Simulation summary

Crystal; Symmetry; Method; V/N [Å3/atom]
tetragonal RhCuAl₄; I422; PBE; 15.4
monoclinic MgCuZn₂O₄; Pm; LDA; 11.3
tetragonal CsRb₃Br₂I₂; I4mm; PBEsol; 38.8
monoclinic IrBi₂; P2₁/c; PET-OMat-S (machine-learned potential); 25.8